Calculated properties

crystal, symmetry, system, theory, remark, result
InGaZnO4, P2/m, "vacancy of Ga next to a vacancy of O, Ga and Zn ordered in rows, charge 0, spin 1/2, on the O site with 2 Ga and 2 Zn at a mean 1.99 Å, about C1 symmetry", PBEsol on HSE06 geometries, -, total spin-up minus spin-down population of the Ga atoms -0.01 electrons; total spin-up minus spin-down population of the In atoms 0.00 electrons; total spin-up minus spin-down population of the O atoms 0.92 electrons; total spin-up minus spin-down population of the Zn atoms 0.09 electrons
wurtzite GaN, P63mc, "Ge on N's site, charge +2, spin 3/2, about C3v symmetry", r2SCAN on HSE06 geometries, -, total spin-up minus spin-down population of the Ga atoms 0.55 electrons; total spin-up minus spin-down population of the Ge atoms 1.22 electrons; total spin-up minus spin-down population of the N atoms 1.23 electrons
β-Ga2O3, C2/m, "Ge on Ga's site next to a vacancy of Ga, charge -1, spin 1/2, on the Ga site with 4 O at a mean 1.84 Å and the Ga site with 4 O at a mean 1.84 Å, about Cs symmetry", hybrid DFT (HSE06), this charge is never the stable one, total spin-up minus spin-down population of the Ga atoms -0.02 electrons; total spin-up minus spin-down population of the Ge atoms 0.00 electrons; total spin-up minus spin-down population of the O atoms 1.02 electrons